Computed values

We ran ωB97M-V//ωB97X-D3(BJ) on gaseous SiPhF2 (name: difluoro(phenyl)silicon) (remark: not checked against measurements) and found that its vertical ionisation energy (VIE) is 8.24 eV, its adiabatic ionization energy is 6.96 eV, its electron affinity (vertical) is 1.25 eV, its adiabatic electron affinity EA_ad is 1.99 eV and its VDE (anion) is 2.64 eV.
We ran DFT (r2SCAN) on a Zn atom (bonded to 4 O; 2.07 Å from the defect) at an O vacancy (charge 0; the missing O was bonded to 1 In, 2 Ga and 1 Zn; nearest metals In at 1.7 Å, Ga at 2.0 Å, Zn at 2.1 Å, Ga at 2.2 Å and In at 3.7 Å) in amorphous phase of In-Ga-Zn-O with 3:1:2 cation stoichiometry (remark: such values missed their lab check; a learned potential made the glass; it may ionize in a larger cell) and found that its C_Q(⁶⁷Zn) is -26.3 MHz and its asymmetry ηQ of the quadrupole coupling tensor is 0.85.
We ran hybrid DFT (HSE06) on As replacing Se in zinc-blende ZnSe in F-43m (remark: not checked against measurements) and found that its zero-phonon line for electron capture in charge state 0 is 1.82 eV, its Franck-Condon shift dFC for capture of an electron by a center of charge 0 is 0.38 eV, its average phonon energy for electron capture in charge state 0 is 25 meV, its lower bound on the Huang–Rhys factor S for electron capture in charge state 0 is 15.3, its configuration-coordinate crossing-point barrier for electron capture by the 0 charge state is 1.36 eV and its free-to-bound emission peak (radiative electron capture, initial q = 0) is 1.44 eV.
We ran BEEF-vdW on rescaled rev-vdW-DF2 geometries on Ta substituting for one Ru atom at a depth of 0.2 Å in Ru/Si-terminated RuSi(110) (CsCl structure) (remark: the same calculation in rev-vdW-DF2 missed its lab check on pure metals) and found that its substitutional energy of Ta at the Ru site (μ_Ta and μ_Ru from the pure solids) is 1.03 eV and its ΔE_seg (this site minus the equivalent site at 4.2 Å depth) is -0.93 eV.
We ran HSE06-D3(BJ)//r2SCAN+rVV10 on the reaction O-H* + Hf(NMe2)4 → O-Hf(NMe2)3* + HNMe2 (first ligand exchange) on 4H-SiC(0001), with one OH on each top Si atom (0.98 nm² slab cell) (remark: not checked against measurements; on the hexagonally stacked one of this polytype's two terraces; other bonds change too) and found that its reaction energy ΔE, separated reactants → separated products is -2.42 eV and its E(adsorbed products) − E(separated reactants), before desorption is -1.85 eV.
When the aqueous-phase reaction SiH3-SiH3 + H2F3⁻ (Si–Si cleavage, Si cluster model) (with 3 extra explicit water molecules and 1 M etchant, via an associative route other than the lowest route identified) is calculated with PBE0-D3(BJ)/SMD//B3LYP-D4 (remark: this method missed its lab check), the maximum Gibbs energy rise from the reactants or any minimum to a later transition state at 25 °C is 100.2 kJ mol⁻¹.
We ran ωB97M-V/SMD//B3LYP-D4 on the aqueous cleavage of the Sn-O bond of Sn(CH3)(OH)2-OSn(OH)2CH3 (a cluster model of a tin-oxo resist) by HF2⁻ (3 further explicit waters, etchant at 1 mol/L, a path on which the metal first binds the new group) (remark: this method missed its lab check; includes the metal's uptake of water; the metal may hold too few waters; forms with a further bridge, which can be much lower, were left out) and found that its ΔGRC relative to isolated reactants (T = 25 °C) is 13.7 kJ mol⁻¹, its relative Gibbs energy of intermediate 1 (bond intact, new group other than H2O on the metal center, 25 °C, separated reactants = 0) is -26.3 kJ mol⁻¹, its ΔG(separated reactants → transition state 2) for forming the Sn–F bond at 25 °C is -5.3 kJ mol⁻¹, its second-intermediate free energy referenced to the free reactants (bond not yet broken, entering group other than water bonded to the metal, 25 °C) is -52.4 kJ mol⁻¹, its Gibbs free energy of TS3 (2 H transfers) relative to the separated reactants at 25 °C is -21.7 kJ mol⁻¹ and its G_rel of intermediate 3 (bond intact, new non-H2O ligand on metal, zero at separated reactants, 25 °C) is -53.7 kJ mol⁻¹.
When interstitial C in beta-Ga2O3 (total magnetic moment 0 μB for q = 0 and 1 μB for q = -1, metastable configuration at q = 0) is calculated with hybrid DFT (HSE06) (remark: a lower electronic state was found; the host also self-traps holes; such energies were too low in their lab check), the Eem for hole capture at q = -1 (vertical, if radiative) is 1.90 eV.
We ran DFT (r2SCAN) on interstitial Cl in Mo3Al in Pm-3n and found that its relaxation volume in a 216-site supercell is 21.3 Å³, its separation between the defect atom and its nearest Mo neighbour is 2.19 angstrom and its Q_Bader(Cl), defect atom is -1.25 e.
We ran rev-vdW-DF2 on r2SCAN+rVV10 geometries on the reaction Si-N + HF → Si-F + H-N of one molecule with one Si-N bond in amorphous SiOCN with 11% H (modelled as Si40O40N18C10H14) (at one 1.72 Å bond picked as typical, with the attacked Si bonded to 2 O and 2 N, and the leaving N to 3 Si at angles of 122° and 127° to the bond) (remark: not checked against measurements; the glass is a bond-switching model) and found that its energy of the unreacted molecule adjacent to the bond vs. the isolated molecule and guest-free glass is -0.34 eV.
When H_i in amorphous InGaZnO4 generated with a cooling rate of 270 K/ps (number of atoms: 168, sample index: 8, Fermi level: CBM, reference: ½H2) is calculated with DFT (r2SCAN) (remark: a learned potential made the glass; not checked against measurements; includes a lasting rearrangement of the glass), the minimum E_form over sites (q = -1, hydroxyl next to 2 trapped electrons) is -0.13 eV.
We ran RPBE//r2SCAN+rVV10 on the reaction InCl(g) → InCl* (adsorption of a growth species) on (001)-oriented GaP (2×2 surface, H-covered) (one H on each dimer, 1.18 nm² cell) (remark: not checked against measurements) and found that its adsorption energy (negative if bound) is -0.08 eV.
When an O atom (bonded to 2 Ga and 1 Zn at 1.88 to 1.99 Å) in Ga-Zn-O in the amorphous phase (Ga:Zn at. ratio 5:1) (quenched sample no. 2, free of defects) is calculated with LAK on r2SCAN geometries (remark: such values missed their lab check; a learned potential made the glass), the ¹⁷O quadrupole coupling constant (C_Q) is 2.77 MHz.
We ran RPBE on ordinary Al–O bond in the vicinity of the interface of amorphous Al2O3 on amorphous In3GaZn2O8 (0.0 Å into the amorphous Al2O3 from interface 1, total charge 0, reaction: among the atoms of Al-O + HF, a step that breaks Zn-O, Zn-O, O-H, O-Al and Al-O and forms Ga-O, Zn-O, Zn-O, Zn-O, O-H and Al-O) (remark: one path at one site in one model; may include a change elsewhere in the stack; not checked against measurements) and found that its ΔEIS vs. neutral site + HF(g) is 0.41 eV and its final-state energy relative to the isolated neutral site and gas-phase HF is 0.26 eV.
We ran HSE06 ΔSCF on r2SCAN geometries on an In atom (neighbours O at 2.08, 2.11, 2.21, 2.22 and 2.32 Å; nearest metal Zn at 3.19 Å; 2.2 Å from the defect) at an O vacancy (charge +2; the missing O was bonded to 3 In; nearest metals In at 2.2 Å, In at 2.2 Å, In at 2.7 Å, In at 3.4 Å and In at 3.6 Å) in amorphous phase of In-Ga-Zn-O with 3:1:1 cation stoichiometry (remark: not checked against measurements; a learned potential made the glass; includes a lasting rearrangement of the glass; without the cell's charged background, about 0.2 eV higher per unit of positive charge) and found that its In 3d core-level binding energy shift relative to the In average in the defect-free film is 0.35 eV.
We ran a mean-field microkinetic model on r2SCAN+rVV10//rev-vdW-DF2 (worse than guessing on published processes) on thermal ALD of IrAl on Al/Ir-terminated IrAl(110) from Ir(EtCp)(cod), then Al(CH3)3, then H2 (doses: 10 Pa for 2 s then 100 Pa for 10 s then 100 Pa for 10 s, with 5 s purges, cod: 1,5-cyclooctadiene) (remark: this model missed its lab check; the model has no sink for the precursor's carbon, so any that stays limits growth; no growth of IrAl, with solid C favoured; that may be false, as this functional puts deposition too far uphill) and found that its net number of Al atoms deposited per unit area per cycle at 100 °C is 0.00 atoms/nm² and its net number of Ir atoms deposited per unit area per cycle at 100 °C is 0.00 atoms/nm².
When Ce-doped polar orthorhombic ZrO2 (Pca2₁) with Ce on 6.25% of cation sites ((001)-oriented film at -1% biaxial strain, single Zr30Ce2O64 special quasirandom structure) is calculated with r2SCAN+rVV10, the volume per cation is 33.92 Å³, the average anion off-centring along the polar direction, relative to the fluorite sites is 0.286 angstrom and the average in-plane stress (positive = tensile, negative = compressive) is -4.6 GPa.
When an O vacancy at the 180° domain wall on (010) in polar orthorhombic (Pca2₁) Hf0.5Zr0.5O2 (with the tetragonal pattern reversed and the polar layers in register, which is locally Pbca, cations ordered in planes that alternate along c, at +1% biaxial strain across the polar axis, charge +2, defect at (0.25, 0.75, 0.25) of the non-polar parent's cell, 3-fold O site, one defect per 53 Å² of wall, wall moving with oxygen crossing the cation plane) is calculated with HSE06 on r2SCAN+rVV10 geometries (remark: not checked against measurements; uncorrected for its images' field, which can attract the wall), the energy barrier for the DW to step through the point defect, easy direction of motion is 1.008 eV, the energy barrier for the domain wall to step through the defect in the harder direction is 1.105 eV, the ΔE_barrier for the DW to pass the defect, overall, easier direction is 1.225 eV and the overall energy barrier for the domain wall to pass the defect, harder direction is 1.225 eV.
We ran r2SCAN+rVV10 on the reaction BH3(g) + H* → BH2* + H2(g) (exchange with a surface group; the two bonds swap partners) at a surface Si atom on H-terminated Si(001)-(2×1) under +1.5% biaxial strain (2.44 nm² slab cell) and found that its B–Si distance for the bond formed in the reaction, in the product is 1.92 angstrom.
When AsH3 adsorbed on bare NiSi(010), in the setting Pnma, whose b is the shortest axis (coverage 0.89 per nm², intact) is calculated with r2SCAN+rVV10 (remark: the thin slab distorts; the surface is metastable, as it has a lower form; at best metastable, as a reacted form is lower in r2SCAN+rVV10), the surface preparation energy (distortion to the adsorption geometry) is 0.10 eV, the adsorbate deformation energy is 0.05 eV, the adsorbate-surface interaction energy E_int at the adsorbed geometry is -1.14 eV, the dispersion component of the adsorption energy from the nonlocal correlation functional is -0.22 eV, the ΔZPE of adsorption is 0.06 eV and the highest harmonic ν̃ of the adsorbate is 2218 cm^-1.
We ran r2SCAN+rVV10 on the reaction Zr-O + H2O → Zr-OH + H-O of one molecule with one Zr-O bond in amorphous phase of ZrSiO4 (3-bond average, typical sites) (remark: barely checked against measurements; a learned potential made the glass; probably about 0.2 eV too low, to judge by coupled cluster on molecules; the search is unsure in glasses with a metal; at some sites the attacked bond doesn't fully break; at some sites a higher saddle may lie on the way; at some sites it includes a lasting rearrangement of the glass) and found that its transition-state energy relative to the gas-phase molecule and pristine glass is 1.16 eV.
We ran ωB97X-D3(BJ) on an intermediate of the gas-phase ligand exchange Ir(C2H4)2Cp + AlCl3 → Ir(C2H4)2Cl + AlCpCl2 (spin singlet, original and newly formed bonds coexisting) and found that its d(Ir–C) for the bond broken by the reaction is 2.34 angstrom, its Ir–C Mayer BO (bond cleaved in the reaction) is 0.68, its d(Al–Cl) for the bond broken by the reaction is 2.20 angstrom, its Al–Cl Mayer BO (bond cleaved in the reaction) is 0.81, its r_Ir–Cl (bond formed during the reaction) is 2.42 angstrom and its Mayer bond order for the iridium–chlorine bond established in the course of the reaction is 0.41.
When InF3(C2H4) → InF3 + C2H4 (gas phase) is calculated with r2SCAN-D4//ωB97X-D3(BJ) (remark: not checked against measurements), the ΔE_diss(0 K) is 0.80 eV.
When CF3CHO(a) → CF3CO(a) + H(a) on the Rh(111) facet is calculated with optB88-vdW//rev-vdW-DF2 (remark: the same calculation in rev-vdW-DF2 missed its lab check), the activation energy from the adsorbed reactant is 0.33 eV and the apparent activation energy relative to the gas-phase reactant is -0.95 eV.
When substitutional molybdenum on an tungsten site in a-W64B20N16 (mean of the per-site values) is calculated with RPBE on r2SCAN geometries (remark: not checked against measurements; a learned potential made the glass), the substitution energy relative to bulk Mo and bulk W is -0.23 eV.
When the gas-phase ion-pair formation e⁻ + CMe → C⁻ + CH3⁺ + e⁻ is calculated with B2GP-PLYP-D3(BJ)//ωB97X-D3(BJ) (remark: not checked against measurements), the thermochemical onset at 0 K is 12.20 eV.
We ran PBEsol on r2SCAN geometries on vacancy-mediated migration of Ni in ZrB2 in P6/mmm (on the Zr sublattice, in a pair with one Zr vacancy) (remark: not checked against measurements; an upper bound; a lower path may be missing; activation energies built on it missed their lab check) and found that its activation energy for migration within the (001) plane is 4.24 eV and its E_saddle,max (solute hops) − E_min (solute–vacancy pair) is 0.93 eV.
When a vacant O site with NH introduced, near the interface of amorphous Al2O3 on amorphous InGaZnO4 (a-InGaZnO4 side of interface 1, d = 2.4 Å) is calculated with DFT (r2SCAN) (remark: one site in one model; a metastable level in HSE06; the glass itself may hold the carrier; the same calculation in HSE06 missed its lab check), the Et − Ev (+1/0), a-InGaZnO4 is 0.13 eV.
When pseudomorphic Ag on bare cubic TaN(100) is calculated with rev-vdW-DF2 (remark: the same calculation in r2SCAN+rVV10 missed its lab check on wetting; a soft, vacancy-free slab, unlike the real crystal; the slab's layers can slide, which moves energies by 0.2 eV), the ΔE per atom for adding monolayer 3 from unstrained bulk metal is -0.02 eV.
When gaseous HfCl(NH3) (name: amminechlorohafnium) is calculated with ωB97X-D3(BJ), the d(Hf–Cl) is 2.345 angstrom, the d(Hf–N) is 2.326 angstrom and the θ(Cl–Hf–N) is 177 deg.
When a near-interface H interstitial at Al2O3 on Al0.25Ga0.75N(0001) (Ga-face (0001) Al0.25Ga0.75N/amorphous Al2O3 interface 1, 5.0 Å on the a-Al2O3 side, bonded to 1 O in charge state +1, to 2 Al in charge state -1) is calculated with hybrid DFT (HSE06) (remark: one site in one model; the H stays a proton, with its electrons on the stack's own atoms), the spin-only total magnetic moment of the supercell, charge state 0 is 1 μB, the shortest interatomic distance from the H atom to a bonded neighbour, O, charge state 0 is 1.019 angstrom, the q_IAO(H), charge state 0 is 0.27 e and the maximum Hirshfeld spin moment on a single atom (Al), charge state 0 is 0.24 μB.
When a self-supporting film (orientation (111), thickness 1.07 nm) of NiAl in Pm-3m (13-atomic-layer slab with two Al-terminated surfaces) is calculated with RPBE on rescaled r2SCAN geometries (remark: this method missed its lab check on elements' work functions), the work function is 4.11 eV.